DFT results

1. Th3Sb4 (I-43d, No. 220): r2SCAN+rVV10 ratio of bulk to shear moduli (K/G) 1.81, longitudinal sound velocity 3.96 km/s, shear sound velocity 2.23 km/s, average speed of sound 2.48 km/s, Debye temp. 238 K, glass limit of κ_lat 0.49 W/(m K)
2. Mo3Cu2Se4 (P-1, No. 2): r2SCAN (remark: metallic, and in good metals electrons carry most of the heat) ratio of bulk to shear moduli (K/G) 2.06, longitudinal sound velocity 3.55 km/s, shear sound velocity 1.92 km/s, average speed of sound 2.15 km/s, Debye temp. 237 K, glass limit of κ_lat 0.57 W/(m K)
3. Co2LaSb2 (P4/nmm, No. 129): r2SCAN (remark: metallic, and in good metals electrons carry most of the heat) ratio of bulk to shear moduli (K/G) 2.17, longitudinal sound velocity 4.55 km/s, shear sound velocity 2.43 km/s, average speed of sound 2.72 km/s, Debye temp. 298 K, glass limit of κ_lat 0.71 W/(m K)
4. AlCu2Pt3 (Cmmm, No. 65): r2SCAN (remark: metallic, and in good metals electrons carry most of the heat) ratio of bulk to shear moduli (K/G) 2.92, longitudinal sound velocity 4.54 km/s, shear sound velocity 2.20 km/s, average speed of sound 2.47 km/s, Debye temp. 308 K, glass limit of κ_lat 0.87 W/(m K)
5. Ca2Ir3Sn (R-3m): r2SCAN (remark: metallic, and in good metals electrons carry most of the heat) ratio of bulk to shear moduli (K/G) 2.61, longitudinal sound velocity 4.41 km/s, shear sound velocity 2.22 km/s, average speed of sound 2.49 km/s, Debye temp. 277 K, glass limit of κ_lat 0.69 W/(m K)
6. IrMoNb14 (P4/mmm, No. 123): r2SCAN (remark: metallic, and in good metals electrons carry most of the heat) ratio of bulk to shear moduli (K/G) 3.56, longitudinal sound velocity 5.31 km/s, shear sound velocity 2.40 km/s, average speed of sound 2.71 km/s, Debye temp. 310 K, glass limit of κ_lat 0.84 W/(m K)
7. In2CuPd3 (P4/mmm, No. 123): r2SCAN (remark: metallic, and in good metals electrons carry most of the heat) ratio of bulk to shear moduli (K/G) 5.75, longitudinal sound velocity 4.10 km/s, shear sound velocity 1.54 km/s, average speed of sound 1.75 km/s, Debye temp. 207 K, glass limit of κ_lat 0.63 W/(m K)
8. dicesium disulfide (Cs2S2) (Immm, No. 71): r2SCAN+rVV10 ratio of bulk to shear moduli (K/G) 5.64, longitudinal sound velocity 2.35 km/s, shear sound velocity 0.89 km/s, average speed of sound 1.01 km/s, Debye temp. 87 K, glass limit of κ_lat 0.19 W/(m K)
9. SrAgAu2In (I-4m2): r2SCAN (remark: metallic, and in good metals electrons carry most of the heat) ratio of bulk to shear moduli (K/G) 3.97, longitudinal sound velocity 3.08 km/s, shear sound velocity 1.34 km/s, average speed of sound 1.51 km/s, Debye temp. 156 K, glass limit of κ_lat 0.39 W/(m K)
10. MnO5S (C2/c, No. 15): r2SCAN+U ratio of bulk to shear moduli (K/G) 1.62, longitudinal sound velocity 6.85 km/s, shear sound velocity 3.98 km/s, average speed of sound 4.42 km/s, Debye temp. 590 K, glass limit of κ_lat 1.7 W/(m K)
11. NaGaCr2O8 (C2/m): r2SCAN ratio of bulk to shear moduli (K/G) 1.48, longitudinal sound velocity 4.99 km/s, shear sound velocity 2.98 km/s, average speed of sound 3.30 km/s, Debye temp. 417 K, glass limit of κ_lat 1.1 W/(m K)
12. Ta3NbC2As2 (P3m1): r2SCAN (remark: metallic, and in good metals electrons carry most of the heat) ratio of bulk to shear moduli (K/G) 1.67, longitudinal sound velocity 5.89 km/s, shear sound velocity 3.40 km/s, average speed of sound 3.77 km/s, Debye temp. 463 K, glass limit of κ_lat 1.2 W/(m K)
13. Ti3TeS8 (R-3m): r2SCAN+rVV10 ratio of bulk to shear moduli (K/G) 1.73, longitudinal sound velocity 4.40 km/s, shear sound velocity 2.52 km/s, average speed of sound 2.80 km/s, Debye temp. 300 K, glass limit of κ_lat 0.68 W/(m K)
14. AlNb14Ta (P4/mmm, No. 123): r2SCAN (remark: metallic, and in good metals electrons carry most of the heat) ratio of bulk to shear moduli (K/G) 4.83, longitudinal sound velocity 5.02 km/s, shear sound velocity 2.02 km/s, average speed of sound 2.29 km/s, Debye temp. 260 K, glass limit of κ_lat 0.74 W/(m K)
15. Cu2Rh7Sr3 (R-3m, No. 166): r2SCAN (remark: metallic, and in good metals electrons carry most of the heat) ratio of bulk to shear moduli (K/G) 2.65, longitudinal sound velocity 4.68 km/s, shear sound velocity 2.35 km/s, average speed of sound 2.63 km/s, Debye temp. 300 K, glass limit of κ_lat 0.76 W/(m K)
16. Ti2Sc (Cmcm, No. 63): r2SCAN (remark: metallic, and in good metals electrons carry most of the heat) ratio of bulk to shear moduli (K/G) 2.05, longitudinal sound velocity 5.86 km/s, shear sound velocity 3.19 km/s, average speed of sound 3.56 km/s, Debye temp. 392 K, glass limit of κ_lat 0.93 W/(m K)
17. CuAg2Au5 (I4/mmm): r2SCAN (remark: metallic, and in good metals electrons carry most of the heat) ratio of bulk to shear moduli (K/G) 4.98, longitudinal sound velocity 3.36 km/s, shear sound velocity 1.34 km/s, average speed of sound 1.52 km/s, Debye temp. 176 K, glass limit of κ_lat 0.51 W/(m K)
18. GaIn2AuBa (I4mm, No. 107): r2SCAN (remark: metallic, and in good metals electrons carry most of the heat) ratio of bulk to shear moduli (K/G) 1.87, longitudinal sound velocity 3.44 km/s, shear sound velocity 1.92 km/s, average speed of sound 2.14 km/s, Debye temp. 216 K, glass limit of κ_lat 0.46 W/(m K)
19. MgPd6Si4 (P-6m2): r2SCAN (remark: metallic, and in good metals electrons carry most of the heat) ratio of bulk to shear moduli (K/G) 4.04, longitudinal sound velocity 5.29 km/s, shear sound velocity 2.28 km/s, average speed of sound 2.58 km/s, Debye temp. 312 K, glass limit of κ_lat 0.91 W/(m K)
20. copper divanadate (Cu2V2O7) (C2/c, No. 15): r2SCAN ratio of bulk to shear moduli (K/G) 1.78, longitudinal sound velocity 4.61 km/s, shear sound velocity 2.61 km/s, average speed of sound 2.91 km/s, Debye temp. 377 K, glass limit of κ_lat 1.0 W/(m K)
21. Ge3N4 (I-43d): r2SCAN ratio of bulk to shear moduli (K/G) 1.84, longitudinal sound velocity 7.85 km/s, shear sound velocity 4.40 km/s, average speed of sound 4.90 km/s, Debye temp. 651 K, glass limit of κ_lat 1.8 W/(m K)
22. ordered TiTe1.5Se0.5 (P-3m1, No. 164): r2SCAN+rVV10 (remark: metallic, and in good metals electrons carry most of the heat) ratio of bulk to shear moduli (K/G) 1.50, longitudinal sound velocity 3.08 km/s, shear sound velocity 1.83 km/s, average speed of sound 2.03 km/s, Debye temp. 203 K, glass limit of κ_lat 0.43 W/(m K)
23. RhTiP (Pnma, No. 62): r2SCAN (remark: metallic, and in good metals electrons carry most of the heat) ratio of bulk to shear moduli (K/G) 2.02, longitudinal sound velocity 7.07 km/s, shear sound velocity 3.86 km/s, average speed of sound 4.31 km/s, Debye temp. 536 K, glass limit of κ_lat 1.4 W/(m K)
24. In4La2CaSr (R-3m, No. 166): r2SCAN (remark: metallic, and in good metals electrons carry most of the heat) ratio of bulk to shear moduli (K/G) 1.93, longitudinal sound velocity 3.53 km/s, shear sound velocity 1.96 km/s, average speed of sound 2.18 km/s, Debye temp. 207 K, glass limit of κ_lat 0.42 W/(m K)